Formula, Symmetry, Case, Method, Remark, Valence band maximum below the vacuum level [eV]
BiMg2VO6, Cmcm, "(221) surface, ending in half a plane of O over half a plane of O and O, from the bulk band edges", DFT (r2SCAN), -, 7.28
CaAl2O4, P63, "(11-20) surface, ending in Ca6O6 over O, from the bulk band edges", hybrid DFT (HSE06), -, 6.37
ordered CuGa0.5Al0.5Te2(101), I-4, "Cu termination above Te, Cu, Te and Al, from the bulk band edges", r2SCAN+rVV10, -, 4.85
ordered Mg0.5Cd0.5SnAs2(110), I-4, "MgSnAs2 termination above CdSnAs2, from the bulk band edges", r2SCAN+rVV10, -, 5.16
r-BS(0001), -, "S termination above B, from the bulk band edges", r2SCAN+rVV10, -, 5.24
Ba2Nb6O15(TeO3)2(20-1), C2/m, "a half layer of O termination above 3 O, from the bulk band edges", DFT (r2SCAN), -, 7.24
Zn2P2Se6(10-14), R-3, "Se (out of ZnSe2) termination above ZnSe (out of ZnSe2) and P, from the bulk band edges", r2SCAN+rVV10, -, 5.84
Tm(NO3)3(101), P21/c, "O (out of NO3) termination above O (out of NO), a half layer of O, N (out of NO), TmO, NO2 (out of NO3) and NO2, from the bulk band edges", hybrid DFT (HSE06), 4f levels left out, 9.13
CsCrP2O7(001), P21/c, "O termination above O and Cs, from the bulk band edges", hybrid DFT (HSE06), -, 7.85
BaVS3(010), Cc, "S termination above Ba, from the bulk band edges", hybrid DFT (HSE06), -, 4.96
MgIn2TiO6(11-20), R3, "O termination above O and O, from the bulk band edges", hybrid DFT (HSE06), -, 7.76
CsCN7(111), P212121, "N (out of CsN2) termination above N (out of CN2), N, a half layer of N, N, a half layer of N and N, from the bulk band edges", hybrid DFT (HSE06), -, 6.73
NaLiCO3(010), P1, "Li termination above 2 Li, from the bulk band edges", DFT (r2SCAN), -, 5.92
CuHg2BS4(102), I-4, "2 S termination above CuHg2BS, from the bulk band edges", DFT (r2SCAN), -, 5.43
Cu2MgSiTe4(101), I-42m, "a half layer of Mg termination above Te, from the bulk band edges", r2SCAN+rVV10, -, 5.06
CuMg2GaS4(110), I-42m, "Mg2S2 termination above CuGaS2, from the bulk band edges", hybrid DFT (HSE06), -, 6.16